Computed values

formula & space group & functional & result & expt. \\
\hline
monoclinic As$_{3}$Fe & C2/c, monoclinic & DFT (r2SCAN) & crystallographic density D$_{x}$ 6.77 g cm⁻³; energy relative to competing phases 50 meV/atom; cohesive energy per atom 3.37 eV per atom & - \\
monoclinic Bi$_{3}$CoMg$_{4}$Na$_{4}$ & C2/m, monoclinic & DFT (r2SCAN) & crystallographic density D$_{x}$ 4.36 g cm⁻³; energy relative to competing phases 215 meV/atom; cohesive energy per atom 2.10 eV per atom; Fermi-level density of states 0.19 per eV per atom & - \\
orthorhombic Ge$_{18}$Hf$_{17}$ & Cmcm, orthorhombic & DFT (r2SCAN) & crystallographic density D$_{x}$ 11.38 g cm⁻³; energy relative to competing phases 21 meV/atom; cohesive energy per atom 5.74 eV per atom; Fermi-level density of states 0.29 per eV per atom & - \\
HfBi2 & Pnnm & r²SCAN+rVV10 & crystallographic density D$_{x}$ 12.48 g cm⁻³; energy relative to competing phases 13 meV/atom; cohesive energy per atom 4.12 eV per atom; Fermi-level density of states 0.22 per eV per atom & - \\
La2WO6 & Ccce & DFT (r2SCAN) & crystallographic density D$_{x}$ 6.84 g cm⁻³; energy relative to competing phases 17 meV/atom; cohesive energy per atom 6.91 eV per atom & - \\
rhombohedral N$_{7}$Sc$_{5}$Ti$_{4}$ & R-3m, rhombohedral & DFT (r2SCAN) & crystallographic density D$_{x}$ 4.54 g cm⁻³; energy relative to competing phases 43 meV/atom; cohesive energy per atom 6.39 eV per atom; Fermi-level density of states 0.36 per eV per atom & - \\
NbTeSeI2 & P-1 & r²SCAN+rVV10 & crystallographic density D$_{x}$ 5.73 g cm⁻³; energy relative to competing phases 15 meV/atom; cohesive energy per atom 3.56 eV per atom & - \\
WTe2 & R3m & r²SCAN+rVV10 & crystallographic density D$_{x}$ 9.38 g cm⁻³; energy relative to competing phases 35 meV/atom; cohesive energy per atom 4.55 eV per atom & WTe2 (orthorhombic, Pmn21): density = 9.43 g/cm³ (298 K) \\
rhombohedral BHf$_{3}$N & R-3m, rhombohedral & DFT (r2SCAN) & crystallographic density D$_{x}$ 12.80 g cm⁻³; energy relative to competing phases 43 meV/atom; cohesive energy per atom 7.18 eV per atom; Fermi-level density of states 0.64 per eV per atom & - \\
cubic AlPtV & F-43m, cubic & DFT (r2SCAN) & crystallographic density D$_{x}$ 9.05 g cm⁻³; energy relative to competing phases 181 meV/atom; cohesive energy per atom 5.28 eV per atom & - \\
defect chalcopyrite HgGa2S4 & I-4 & r²SCAN+rVV10 & crystallographic density D$_{x}$ 4.97 g cm⁻³; energy relative to competing phases -26 meV/atom; cohesive energy per atom 3.41 eV per atom & density = 5 g/cm³ (defect chalcopyrite) \\
rhombohedral Bi$_{3}$InTe$_{6}$ & R3m, rhombohedral & r²SCAN+rVV10 & crystallographic density D$_{x}$ 7.31 g cm⁻³; energy relative to competing phases 12 meV/atom; cohesive energy per atom 2.80 eV per atom & - \\
orthorhombic K$_{3}$TaTe$_{4}$ & Cmc2$_{1}$, orthorhombic & r²SCAN+rVV10 & crystallographic density D$_{x}$ 4.39 g cm⁻³; energy relative to competing phases 11 meV/atom; cohesive energy per atom 3.57 eV per atom & - \\
tetragonal La$_{4}$O$_{16}$SiV$_{3}$ & P-4m2, tetragonal & r²SCAN+U & crystallographic density D$_{x}$ 4.56 g cm⁻³; energy relative to competing phases 58 meV/atom & - \\
tetragonal Ge$_{20}$Si$_{11}$Sn & I-42m, tetragonal & DFT (r2SCAN) & crystallographic density D$_{x}$ 4.42 g cm⁻³; energy relative to competing phases 20 meV/atom; cohesive energy per atom 4.11 eV per atom & - \\
tetragonal AlFe$_{2}$Ni$_{3}$ & P4/mmm, tetragonal & DFT (r2SCAN) & crystallographic density D$_{x}$ 7.62 g cm⁻³; energy relative to competing phases 50 meV/atom; cohesive energy per atom 4.72 eV per atom; Fermi-level density of states 0.45 per eV per atom & - \\